Calculated properties

cubic tin disulfide (SnS2) (Fd-3m), V(Sn)^×, 48-atom supercell
functional: DFT-LDA
net spin magnetisation per cell: 2 Bohr magnetons
largest local spin magnetic moment μ_spin: 0.564 Bohr magnetons

Sc2GaAlO6 (R3), neutral Al interstitial, 40-atom cell
functional: GGA-PBEsol
net spin magnetisation per cell: 1 Bohr magnetons
largest local spin magnetic moment μ_spin: 0.131 Bohr magnetons

monoclinic Bi2TiWO8 (C2), N(O) (site 4 of 4), with 12.5% nitrogen
functional: SCAN
net spin magnetisation per cell: 1 Bohr magnetons
largest local spin magnetic moment μ_spin: 0.585 Bohr magnetons

rhombohedral ordered Sc0.5In0.5N (R-3m), Ge(N), +1.2% equibiaxial strain in (0001) ∥ cubic {111}, replacing 1 in every 14
functional: GGA-PBEsol
remark: doubtful: the moment doesn't fit the electron count, so bands are partly filled on this k-mesh
net spin magnetisation per cell: 0.868 Bohr magnetons
largest local spin magnetic moment μ_spin: 0.189 Bohr magnetons

alpha-magnesium sulfate, Cu(Mg), with 25% copper
functional: PBE+D3
net spin magnetisation per cell: 1 Bohr magnetons
largest local spin magnetic moment μ_spin: 0.795 Bohr magnetons

WO3 (Pm-3m), neutral O vacancy, 32-atom cell
functional: GGA-PBE
remark: doubtful: the moment doesn't fit the electron count, so bands are partly filled on this k-mesh
net spin magnetisation per cell: 0.667 Bohr magnetons
largest local spin magnetic moment μ_spin: 0.063 Bohr magnetons

tetragonal Mg2SnSiN4 (I-4), Bi(Mg) (site 1 of 2), 1/8 substitution
functional: GGA-PBEsol
remark: doubtful
net spin magnetisation per cell: 0.108 Bohr magnetons
largest local spin magnetic moment μ_spin: 0.024 Bohr magnetons

rhombohedral Ti2Pt2AlP (R3m), Co(Pt) (next to 1 Al, 3 P and 4 Ti), 1/8 substitution
functional: GGA-PBE
remark: doubtful: the moment doesn't fit the electron count, so bands are partly filled on this k-mesh
net spin magnetisation per cell: 0.778 Bohr magnetons
largest local spin magnetic moment μ_spin: 0.111 Bohr magnetons

hexagonal SbVS4 (P-6m2), Pb(Sb), 1/4 substitution
functional: vdW-DF-cx
remark: doubtful
net spin magnetisation per cell: 1.786 Bohr magnetons

monoclinic Na2ZnHfO4 (C2/m), La(Hf), with 16.7% lanthanum
functional: r²SCAN+rVV10
remark: doubtful
net spin magnetisation per cell: 0.333 Bohr magnetons
largest local spin magnetic moment μ_spin: 0.038 Bohr magnetons

4H-silicon carbide, Al(Si) (site 1 of 2), +1% (0001) epitaxial strain, dopant fraction 1/16
functional: PBE+D3
remark: doubtful
net spin magnetisation per cell: 0.014 Bohr magnetons
largest local spin magnetic moment μ_spin: 0.003 Bohr magnetons

tetragonal GaBSb2 (P-4m2), B(i)^×, 64-atom supercell
functional: HSE03
remark: doubtful
net spin magnetisation per cell: 1.004 Bohr magnetons

rhombohedral InGaAl2O6 (R3), V(Al)^× (site 1 of 2), 40-atom supercell
functional: GGA-PBEsol
net spin magnetisation per cell: 3 Bohr magnetons
largest local spin magnetic moment μ_spin: 0.344 Bohr magnetons

monoclinic InGa5As6 (Pm), Sn(As) (site 3 of 6), with 8.33% tin
functional: GGA-PBEsol
remark: doubtful
net spin magnetisation per cell: 0.160 Bohr magnetons
largest local spin magnetic moment μ_spin: 0.017 Bohr magnetons

cubic Si5C3 (P-43m), Mn(Si) (next to 4 Si), 1/20 substitution
functional: LAK
remark: doubtful: the moment doesn't fit the electron count, so bands are partly filled on this k-mesh
net spin magnetisation per cell: 1.963 Bohr magnetons
largest local spin magnetic moment μ_spin: 2.415 Bohr magnetons

trigonal Ga3ScAl2N6 (P31m), Pb(Ga), with 16.7% lead
functional: GGA-PBE
net spin magnetisation per cell: 0.937 Bohr magnetons
largest local spin magnetic moment μ_spin: 0.139 Bohr magnetons

willemite-II silicon nitride, V(N)^×, 28-atom supercell
functional: PBEsol+D3
net spin magnetisation per cell: 1 Bohr magnetons
largest local spin magnetic moment μ_spin: 0.201 Bohr magnetons

orthorhombic hafnium oxide (HfO2) (P2_12_12), N(O) (site 3 of 3), with 12.5% nitrogen
functional: GGA-PBE
net spin magnetisation per cell: 1 Bohr magnetons
largest local spin magnetic moment μ_spin: 0.846 Bohr magnetons

MoSSe (P-3m1), Br substituting for S, 1 in 8
functional: DFT-LDA
remark: doubtful
net spin magnetisation per cell: 0.000 Bohr magnetons
largest local spin magnetic moment μ_spin: 0.000 Bohr magnetons

2H-MoS2 (P63/mmc), Re substituting for Mo, 1 in 8
functional: PBE+D3(BJ)
remark: doubtful
net spin magnetisation per cell: 0.250 Bohr magnetons
largest local spin magnetic moment μ_spin: 0.095 Bohr magnetons

β-yttrium disilicate (C2/m), Al(Si), with 16.7% aluminum
functional: GGA-PBEsol
net spin magnetisation per cell: 1 Bohr magnetons
largest local spin magnetic moment μ_spin: 0.229 Bohr magnetons

orthorhombic In2AlN3 (Cmc2_1), V(Al)^×, 24-atom supercell
functional: AM05
remark: doubtful: the moment doesn't fit the electron count, so bands are partly filled on this k-mesh
net spin magnetisation per cell: 2.648 Bohr magnetons
largest local spin magnetic moment μ_spin: 0.453 Bohr magnetons

tetragonal ordered Sn0.2Si0.8C (I-4m2), B(C) (site 3 of 3), with 10% boron
functional: GGA-PBE
remark: doubtful
net spin magnetisation per cell: 0.490 Bohr magnetons
largest local spin magnetic moment μ_spin: 0.098 Bohr magnetons

orthorhombic KCNS, O(N), 1/8 substitution
functional: WC
net spin magnetisation per cell: 1 Bohr magnetons
largest local spin magnetic moment μ_spin: 0.506 Bohr magnetons